With HISS, we obtain for interstitial H near the Al₂O₃/Ge(001) interface (5.8 Å into the amorphous Al2O3 from interface 2, the lower (001) face of Ge against Al2O3, bonded to 1 O at charge +1, bonded to 2 Al at charge -1) (remark: one site in one model; one charge is only metastable; includes a wider rearrangement of the stack; its depth differs with its charge; the same calculation in HSE06 missed its lab check) a transition level above valence band of Ge (+1/-1) of 1.97 eV. With DFT-HSE06, we obtain for a Ge DB (three Ge back bonds) with the DB atom replaced by B near the GeO₂/Ge(001) interface (depth in Ge = 0.8 Å, relative to interface 1) (remark: one site in one model; this method missed its lab check) a transition level above valence band of Ge (0/-1) of 0.34 eV. Calculations on interstitial H near the HfO₂/Ge(001) interface (0.2 Å into the amorphous HfO2 from interface 1, the upper (001) face of Ge against HfO2, bonded to 1 O at charge +1, bonded to 1 O at charge -1) with DFT-HSE06 (remark: one site in one model; includes a wider rearrangement of the stack; the H stays a proton, with its electrons on the stack's own atoms; its depth differs with its charge; this method missed its lab check) yield a transition level above valence band of Ge (+1/-1) of 0.61 eV, a transition level below conduction band of Ge (+1/-1) of 0.06 eV, a transition level above valence band of amorphous HfO2 (+1/-1) of 2.50 eV and a transition level below conduction band of amorphous HfO2 (+1/-1) of 3.05 eV.